Calculated properties

At the LAK on r²SCAN geometries level, an O atom (bonded to 2 Ga and 1 Zn; 2.79 Å from the defect) at interstitial H (charge +1; as a hydroxyl; nearest metals Ga at 2.4 Å, Zn at 2.5 Å, Ga at 3.1 Å, Ga at 3.2 Å and Ga at 3.3 Å) in amorphous In-Ga-Zn oxide (In:Ga:Zn = 1:4:1) (remark: such values missed their lab check; a learned potential made the glass; includes a lasting rearrangement of the glass) shows a quadrupole coupling C_Q of ¹⁷O of -5.07 MHz. According to LDA, an antiparallel ZnBr₂/SnSe₂ heterobilayer (CdI₂-type ZnBr₂ on top) in AbC BaC stacking (sites lettered from the bottom, anions in capitals, strained to a common lattice) (remark: not checked against measurements) has a valence band maximum relative to the vacuum above of -5.852 eV and a conduction band minimum relative to the vacuum above of -5.255 eV. At the rev-vdW-DF2//r²SCAN+rVV10 level, the reaction O-Co(C5H5)* + H2S → O-Co(SH)* + CpH (co-reactant's ligand exchange; following O-H* + CoCp2 → O-Co(C5H5)* + CpH; the grafted Co is bonded to one O and one OH of the surface) on α-cristobalite SiO2(101) with 4.9 single silanols per nm² (1.63 nm² cell) (remark: not checked against measurements; its electronic state is in doubt; the reference surface isn't in its lowest form) shows an adsorption energy before reaction (negative if bound) of -1.09 eV, a reaction energy (from the separated reactants to the separated products) of 0.67 eV, a reaction energy (from the separated reactants to the separated products, at the best site found) of 0.52 eV and a reaction energy (from the separated reactants to the adsorbed products, before desorption) of -0.84 eV. At the r²SCAN level, F on C's site next to Ga on Si's site in 4H-SiC in P63mc (4H polytype, charge +2, on the Si site with 4 C at 1.89 to 1.90 Å and the C site with 4 Si at 1.89 Å, atom: F with 2 Si at 1.88 to 2.06 Å and 1 Ga at 2.36 Å, part of the defect) shows a Bader charge of F (ground state) of -0.93 e. According to PBEsol, the band of the antisymmetric N-C stretch of CH3 bonded to N (3 modes per cell) at the reacting site after the step O-H* + Hf(NMe2)4 → O-Hf(NMe2)3* + HNMe2 on AlN(10-10), with one OH on each top Al and one H on each top N (0.9 nm² cell) (remark: not checked against measurements; the product may have lower forms; rough, from few k-points) has an infrared intensity (per cell, summed over both in-plane directions) of 180 km/mol. At the HSE06//r²SCAN+rVV10 level, the reaction OH(surface) + HF(g) → F(surface) + H2O(g) on GaN(101̄0) whose top Ga and N atoms carry one OH and one H respectively, after F has displaced 6.1 OH per nm² (0.99 nm² cell) (remark: not checked against measurements) shows a mean reaction energy (from zero up to this coverage) of -0.28 eV and a mean reaction energy (from 4.1 per nm² up to this coverage) of -0.27 eV. At the rev-vdW-DF2//r²SCAN+rVV10 level, the reaction Zr(acnac)2* + F* + Hacnac(g) → Zr(acnac)3* + HF(g) (acnac = 4-iminopent-2-en-2-olate) at the added Zr atom (originally bonded to 6 F) on β-ZrF₄(100) slab with one ZrF₄ unit added (1.54 nm² cell) (remark: not checked against measurements; a state may be metastable) shows a reaction energy of the ligand's uptake of 0.39 eV. According to PBEsol, diffusion of the pair of substitutional Ti and a vacancy on Al sites along the coincidence interface of Al3Sc(111) with Ti-terminated TiN(111) (matched at 1:4 surface cells, rotated by 0°, TiN strained by -3.4% and -3.4%) (remark: the same calculation in r2SCAN missed its lab check; an idealized interface; not relaxed in its magnetic state) has a migration barrier (along [10-1]) of 1.24 eV, a migration barrier (along [-12-1]) of 1.24 eV, a migration barrier in the easiest direction minus the bulk's of 0.15 eV and a migration barrier in the easiest direction minus the bulk's, plus the segregation energy of 0.36 eV. At the binary-encounter-Bethe (BEB) theory on G0W0 levels//ωB97X-D3(BJ) level, gaseous GaF(OH) (name: fluoro(hydroxo)gallium) (remark: not checked against measurements) shows an electron-impact ionization rate coefficient (Maxwellian electrons, kT = 2 eV) of 1e-16 m³/s, an electron-impact ionization rate coefficient (Maxwellian electrons, kT = 3 eV) of 8.9e-16 m³/s, an electron-impact ionization rate coefficient (Maxwellian electrons, kT = 5 eV) of 6.3e-15 m³/s and an electron-impact ionization rate coefficient (Maxwellian electrons, kT = 10 eV) of 3.6e-14 m³/s. According to HSE06, F on O's site in Si2N2O in Cmc21 (net spin 0 μB at charge +1 and 1 μB at charge 0) (remark: one charge is never the lowest (negative U); one vibration describes it poorly; such barriers missed their lab check, and real ones can be far lower) has a classical capture barrier from the configuration-coordinate curves (hole capture at charge 0) of 1.01 eV. According to harmonic transition-state theory on r²SCAN+rVV10//rev-vdW-DF2, the reaction Ru(dmpd)2* + H* → Ru(dmpd)* + Hdmpd* on Ru(10-11) (Hdmpd: 2,4-dimethyl-1,3-pentadiene, dmpd: 2,4-dimethylpentadienyl) (remark: the same calculation in rev-vdW-DF2 missed its lab check on barriers; the path may rise further; a lower path, on which other bonds change too, may exist; only an estimate, as no saddle converged) has a log10 of the forward rate constant in s⁻¹ (200 °C, per site at unit coverages) of 9.7, a log10 of the forward rate constant in s⁻¹ (300 °C, per site at unit coverages) of 10.2, a log10 of the forward rate constant in s⁻¹ (400 °C, per site at unit coverages) of 10.6 and a log10 of the backward rate constant in s⁻¹ (300 °C, per site at unit coverages) of -19.9. At the r²SCAN on HSE06 geometries level, a nearest-neighbor Mg_Hf–F_O pair in ordered Hf₀.₅Zr₀.₅O₂ in #7 (polar orthorhombic phase, Hf and Zr in alternate (001) planes, charge 0, spin 1/2, on the O site with 1 Hf and 2 Zr at a mean 2.11 Å, about C1 symmetry, nucleus: Hf with 7 O at 2.02 to 2.26 Å, 2.26 Å from the atom with the most spin) (remark: this charge is never the stable one; the isotropic part lacks core polarization) shows an isotropic ¹⁷⁷Hf hyperfine coupling a of -14.9 MHz and an axial ¹⁷⁷Hf hyperfine coupling b (A∥ = a + 2b) of -0.47 MHz. At the RPBE on r²SCAN geometries level, Sb_i in amorphous Ru₅₀Ta₅₀ (relaxed from the largest voids, mean over sites) (remark: not checked against measurements; a learned potential made the glass) shows a solution energy (against bulk Sb) of 0.54 eV and a solution energy at the easiest hop's saddle (against bulk Sb) of 2.04 eV. At the r²SCAN+SOC level, HfOsP in #189 (remark: not checked against measurements; the lattice has imaginary phonons at 295 K in one or more functionals) shows a Fermi surface area summed over both spins of 16.2 Å⁻², a mean Fermi velocity of 3.53 ×10⁵ m/s and a density of states at the Fermi level of 0.527 states/(eV atom). According to ωB97X-D3(BJ), the transition state of the gas-phase ligand exchange Pt(acac)2 + BCl3 → Pt(acac)Cl + BCl2OC(CH3)(CHC(CH3)(O)) (singlet path, step 2 of 2; acac: acetylacetonate) has a B-O distance (bond that the reaction forms) of 1.37 Å and a B-O Mayer bond order (bond that the reaction forms) of 1.27. According to r²SCAN, a lattice Hf atom given an initial recoil energy in HfO₂ (monoclinic baddeleyite structure, axes a < b < c, β = 99°, bonded to 7 O, 192-atom cell at 0 K, kicked along [-0.66 0.46 -1], 10° from pointing at a bonded neighbour, on a line that passes 0.4 Å from the O atom 2.2 Å ahead, one trajectory after a recoil of 61.6 eV) (remark: not checked against measurements) has a potential energy over the perfect crystal's (at the trajectory's highest frame) of 45.08 eV.